| Crystal | System | Theory | Remark | Result |
|---|---|---|---|---|
| SiO2(101) (α-cristobalite, single SiOH: 4.9 nm⁻²) | surface O atom (bonded to Si; accepting an H bond from N, accepting 2 H bonds from O; level with the adsorbate-free surface's top heavy atom) beside reacted N,N'-diisopropyl-N'',N''-dimethylguanidine (turned into C9H22N3 (with H from the slab, with no bond to the surface)), coverage 0.61 per nm² | r2SCAN ΔSCF on r2SCAN+rVV10 geometries | its lab check passed, but had no case like this; other products may be lower | core-level O 1s binding energy (from the vacuum level of the adsorbate-free surface, calibrated to one measured line) 535.41 eV; core-level O 1s binding-energy shift (relative to the substrate's own line) -2.56 eV; initial-state part of the O 1s shift (relative to the substrate's own line) -1.86 eV; final-state (screening) part of the O 1s shift (relative to the substrate's own line) -0.70 eV |
| OH-terminated amorphous HfO2 (6.7 OH nm⁻²) | O atom (bonded to Mo; accepting an H bond from O) of intact adsorbed MoO2Cl2, coverage 0.84 per nm² | PBEsol ΔSCF on r2SCAN+rVV10 geometries | its lab check passed, but had no case like this; one small patch, and a learned potential made the glass; less sure, as electrons probably drifted into a level that the hole pulls down | core-level O 1s binding energy (from the vacuum level of the adsorbate-free surface, calibrated to one measured line) 535.65 eV; core-level O 1s binding-energy shift (relative to the substrate's own line) 1.14 eV |
| hydroxylated α-Al2O3(0001) slab carrying 15.3 bridging OH groups per square nanometer of surface | surface O atom (bonded to 2 Al, and to C of the adsorbate; accepting an H bond from O; level with the adsorbate-free surface's top heavy atom) beside reacted CH2 (turned into CH3 (with H from the slab, on O)), coverage 0.73 per nm² | r2SCAN ΔSCF on r2SCAN+rVV10 geometries | other products may be lower | core-level O 1s binding energy (from the vacuum level of the adsorbate-free surface, calibrated to one measured line) 535.58 eV; core-level O 1s binding-energy shift (relative to the substrate's own line) 1.34 eV; initial-state part of the O 1s shift (relative to the substrate's own line) 0.73 eV; final-state (screening) part of the O 1s shift (relative to the substrate's own line) 0.61 eV |